r2SCAN+U run on Ta7Cu6LuO22 in #5 finished: compression modulus = 178 GPa
r2SCAN+U run on MoTiGdO6 in #19 finished: formation energy from the elements = -3.00 eV per atom
r2SCAN+rVV10 run on Si2CN4 in #9 finished: total magnetic moment per atom = 0.00 μB/atom
r²SCAN run on Re3C in #167, (11-26) facet finished: workfunction = 4.70 eV